r2SCAN run on MoNi₃ contact to BAs(001) finished: interface energy = 1.22 J/m²